{"formula": "Ca2SnTe3", "sg": "P-3m1", "xc": "PET-OMat-S (machine-learned potential)", "ΔEf [eV atom⁻¹]": -1.18}
{"formula": "V2Pt3Zn", "sg": "P4/mmm", "case": "(110) surface, 7.7 Å film", "xc": "PBEsol", "WF [eV]": 4.89}
{"formula": "monoclinic La₂NiCuGe₄", "sg": "C2", "case": "substitutional lead impurity at the germanium site (Pb_Ge) (site 2 of 4), 1 of 16 replaced", "xc": "r2SCAN+rVV10+SOC", "N(E) within ~0.4 eV of EF [states/eV per atom]": 0.339}
{"formula": "monoclinic Ba₂Cu₂Cd₂S₅", "sg": "C2/m", "case": "substitutional silver impurity at the copper site (Ag_Cu), 1 of 6 replaced", "xc": "optB88-vdW", "remark": "doubtful: it includes the strain energy of another functional's geometry", "substitution energy [eV]": 0.18}
{"formula": "rhombohedral MgCo₄Ga₃", "sg": "R3̄m", "case": "(112̄0) surface, d_slab = 6.1 Å", "xc": "r2SCAN", "N(E) within ~0.2 eV of EF [states/eV per atom]": 0.477, "spin polarization ratio near the Fermi energy [%]": -12.35, "highest spin moment of any atom [Bohr magnetons]": 1.485}
{"formula": "tetragonal NdRh₂Ge₂", "sg": "I4/mmm", "xc": "PBEsol", "spin polarization ratio near the Fermi energy [%]": 67.61, "highest spin moment of any atom [Bohr magnetons]": 3.267, "observed": "ordered moment 3.02 μB (for Nd)"}
{"formula": "tetragonal Ti₂Mn₂Ir₂ZnAl", "sg": "P4̄m2", "case": "neutral titanium-site vacancy (V_Ti) (site 2 of 2), 32-site supercell", "xc": "r2SCAN", "avg. 1NN radial relaxation around the defect (+ outward, − inward) [Å]": -0.369, "largest displacement of a host atom [Å]": 0.817}
{"formula": "monoclinic TiTaO₄", "sg": "P2/c", "case": "(010) surface, d_slab = 5.6 Å", "xc": "r2SCAN+D3(BJ)-ATM", "IP [eV]": 4.31}
{"formula": "tetragonal LaSb₂", "sg": "P4/nmm", "case": "(100) surface, d_slab = 4.5 Å", "xc": "LDA", "remark": "doubtful: it includes the strain energy of another functional's geometry", "E_surf [J m⁻²]": 0.86}
{"formula": "trigonal CaMg₂AsSb", "sg": "P3m1", "case": "(112̄0) surface, d_slab = 9.0 Å", "xc": "HSE06", "electron affinity (EA) [eV]": 2.98}
{"formula": "tetragonal FeAlO₄", "sg": "I4₁md", "case": "neutral iron-on-aluminum antisite defect (Fe_Al), 36-site supercell", "xc": "HSE06", "remark": "not the ground state", "theoretical largest Eg near the Fermi energy [eV]": 0.528, "theoretical occupied-unoccupied gap [eV]": 0.528, "M_tot per cell [Bohr magnetons]": 19, "highest spin moment of any atom [Bohr magnetons]": 2.680}
{"formula": "tetragonal Pt₉ZnIn₂", "sg": "P4/mmm", "case": "substitutional gallium impurity at the indium site (Ga_In), 1 of 4 replaced", "xc": "r2SCAN+SOC", "N(E) within ~0.4 eV of EF [states/eV per atom]": 0.693}
{"formula": "orthorhombic GeSi₁₁", "sg": "C222", "case": "substitutional bismuth impurity at the germanium site (Bi_Ge), 1 of 4 replaced", "xc": "HSE06", "theoretical largest Eg near the Fermi energy [eV]": 0.896, "theoretical occupied-unoccupied gap [eV]": 0.000}
{"formula": "orthorhombic SnS", "sg": "Cmc2₁", "case": "2D sheet, 2L", "xc": "LDA", "IP [eV]": 4.90, "observed": "SnS (Pnma): ionisation energy 4.71 eV (single crystal, 300 K, XPS)"}
{"formula": "trigonal CsYMnBr₆", "sg": "P312", "case": "(112̄0) surface, d_slab = 10.5 Å", "xc": "HSE06", "E_surf [J m⁻²]": 0.16}
{"formula": "MnWO4", "sg": "Cmcm", "xc": "r2SCAN", "remark": "not the ground state", "a-axis length [Å]": 5.870, "b-axis length [Å]": 8.754, "c [Å]": 6.601}
{"formula": "rhombohedral Hf₃TiS₈", "sg": "R3̄m", "case": "2D sheet, 1L", "xc": "LDA", "theoretical electronic band gap [eV]": 0.63}
{"formula": "monoclinic Ta₇Se₁₂", "sg": "C2/m", "case": "substitutional phosphorus impurity at the selenium site (P_Se) (site 2 of 4), 1 of 24 replaced", "xc": "HSE06+D3(BJ)", "substitution energy [eV]": 0.54}
{"formula": "tetragonal Hf₂Ni₂Sn", "sg": "P4₂/mnm", "case": "(100) surface, d_slab = 3.5 Å", "xc": "r2SCAN+rVV10", "remark": "doubtful: it includes the strain energy of another functional's geometry", "E_surf [J m⁻²]": 2.28}
{"formula": "tetragonal WIr₂Ga", "sg": "P4/mmm", "case": "(110) surface, d_slab = 6.0 Å", "xc": "LDA", "N(E) within ~0.2 eV of EF [states/eV per atom]": 0.836}
{"formula": "Sr2Zn5Ge3", "sg": "Cmm2", "xc": "TM", "N(E) within ~0.4 eV of EF [states/eV per atom]": 0.263}
{"formula": "tetragonal Ba₅Sr₄", "sg": "I4/mmm", "case": "neutral hydrogen interstitial (Hᵢ), 27-site supercell", "xc": "r2SCAN", "largest displacement of a host atom [Å]": 0.249}
{"formula": "tetragonal Mn₂Pd₃", "sg": "I4/mmm", "case": "substitutional platinum impurity at the palladium site (Pt_Pd) (next to 5 Mn and 9 Pd), 6.67% Pt-doped", "xc": "HSE06", "remark": "not the ground state", "M_tot per cell [Bohr magnetons]": 48.04, "highest spin moment of any atom [Bohr magnetons]": 4.410}
{"formula": "tetragonal Sr₂ScAu₄Ga₃", "sg": "P4̄m2", "case": "neutral gold-on-gallium antisite defect (Au_Ga) (5-fold site), 30-site supercell", "xc": "HISS", "N(E) within ~0.4 eV of EF [states/eV per atom]": 0.402}